Compound & Symmetry & Method & Result \\
\hline
PdP & P6_3/mmc, #194 & r²SCAN & spin polarization P of the electric current (P < 0 for minority spin) 0.00 %; minimum directional plasma frequency 5.63 eV; ω_p (maximum over directions) 7.60 eV; ρ_0λ 10.0 10⁻¹⁶ Ω m²; product of bulk resistivity and mean free path along the most favourable axis 6.9 10⁻¹⁶ Ω m²; ρ × λ (worst-case axis) 13.0 10⁻¹⁶ Ω m² \\
YIr & Cmcm, #63 & r²SCAN & spin polarization P of the electric current (P < 0 for minority spin) 0.00 %; minimum directional plasma frequency 1.53 eV; ω_p (maximum over directions) 2.70 eV; ρ_0λ 52.1 10⁻¹⁶ Ω m²; product of bulk resistivity and mean free path along the most favourable axis 31.7 10⁻¹⁶ Ω m²; ρ × λ (worst-case axis) 83.0 10⁻¹⁶ Ω m² \\
Ba2MgTaO6 & Fm-3m, #225 & r²SCAN & spin polarization P of the electric current (P < 0 for minority spin) -100 %; minimum directional plasma frequency 1.82 eV; ω_p (maximum over directions) 1.82 eV; ρ_0λ 29.5 10⁻¹⁶ Ω m²; product of bulk resistivity and mean free path along the most favourable axis 29.5 10⁻¹⁶ Ω m²; ρ × λ (worst-case axis) 29.5 10⁻¹⁶ Ω m² \\
IrAl4 & C2/m, #12 & r²SCAN & spin polarization P of the electric current (P < 0 for minority spin) 0.00 %; minimum directional plasma frequency 3.17 eV; ω_p (maximum over directions) 4.69 eV; ρ_0λ 21.5 10⁻¹⁶ Ω m²; product of bulk resistivity and mean free path along the most favourable axis 15.5 10⁻¹⁶ Ω m²; ρ × λ (worst-case axis) 28.0 10⁻¹⁶ Ω m² \\
PtIn & Pm-3m, #221 & r2SCAN+rVV10 & spin polarization P of the electric current (P < 0 for minority spin) 0.00 %; rms group velocity of electrons at the Fermi energy 11.99 10⁵ m/s; minimum directional plasma frequency 8.23 eV; ρ_0λ 8.8 10⁻¹⁶ Ω m²; product of bulk resistivity and mean free path along the most favourable axis 8.8 10⁻¹⁶ Ω m²; ρ × λ (worst-case axis) 8.8 10⁻¹⁶ Ω m² \\
Sm3Pd8Sb4 & Fm-3m, #225 & r²SCAN & spin polarization P of the electric current (P < 0 for minority spin) 0.00 %; minimum directional plasma frequency 2.28 eV; ω_p (maximum over directions) 2.28 eV; ρ_0λ 28.9 10⁻¹⁶ Ω m²; product of bulk resistivity and mean free path along the most favourable axis 28.9 10⁻¹⁶ Ω m²; ρ × λ (worst-case axis) 28.9 10⁻¹⁶ Ω m² \\
NbW3 & Pm-3n, #223 & r²SCAN & spin polarization P of the electric current (P < 0 for minority spin) 0.00 %; minimum directional plasma frequency 4.17 eV; ω_p (maximum over directions) 4.17 eV; ρ_0λ 11.9 10⁻¹⁶ Ω m²; product of bulk resistivity and mean free path along the most favourable axis 11.9 10⁻¹⁶ Ω m²; ρ × λ (worst-case axis) 11.9 10⁻¹⁶ Ω m² \\
Bi2SbTe & R-3m, #166 & r2SCAN+rVV10 & spin polarization P of the electric current (P < 0 for minority spin) 0.00 %; rms group velocity of electrons at the Fermi energy 11.62 10⁵ m/s; minimum directional plasma frequency 8.33 eV; ρ_0λ 8.4 10⁻¹⁶ Ω m²; product of bulk resistivity and mean free path along the most favourable axis 8.0 10⁻¹⁶ Ω m²; ρ × λ (worst-case axis) 8.6 10⁻¹⁶ Ω m² \\
LiMg2Bi2 & P-3m1, #164 & r2SCAN+rVV10 & spin polarization P of the electric current (P < 0 for minority spin) 0.00 %; rms group velocity of electrons at the Fermi energy 4.82 10⁵ m/s; minimum directional plasma frequency 3.15 eV; ρ_0λ 17.2 10⁻¹⁶ Ω m²; product of bulk resistivity and mean free path along the most favourable axis 11.0 10⁻¹⁶ Ω m²; ρ × λ (worst-case axis) 24.0 10⁻¹⁶ Ω m² \\
Y4MgAg3 & Im-3m, #229 & r2SCAN+rVV10 & spin polarization P of the electric current (P < 0 for minority spin) 0.00 %; rms group velocity of electrons at the Fermi energy 3.45 10⁵ m/s; minimum directional plasma frequency 3.14 eV; ρ_0λ 19.9 10⁻¹⁶ Ω m²; product of bulk resistivity and mean free path along the most favourable axis 19.9 10⁻¹⁶ Ω m²; ρ × λ (worst-case axis) 19.9 10⁻¹⁶ Ω m² \\
RbSn2P2 & R-3m & r²SCAN & spin polarization P of the electric current (P < 0 for minority spin) 0.00 %; minimum directional plasma frequency 1.15 eV; ω_p (maximum over directions) 2.50 eV; ρ_0λ 46.8 10⁻¹⁶ Ω m²; product of bulk resistivity and mean free path along the most favourable axis 35.9 10⁻¹⁶ Ω m²; ρ × λ (worst-case axis) 117.6 10⁻¹⁶ Ω m² \\
6R-CaGe2 & R-3m & r²SCAN & spin polarization P of the electric current (P < 0 for minority spin) 0.00 %; minimum directional plasma frequency 1.33 eV; ω_p (maximum over directions) 1.53 eV; ρ_0λ 105.5 10⁻¹⁶ Ω m²; product of bulk resistivity and mean free path along the most favourable axis 93.6 10⁻¹⁶ Ω m²; ρ × λ (worst-case axis) 141.5 10⁻¹⁶ Ω m² \\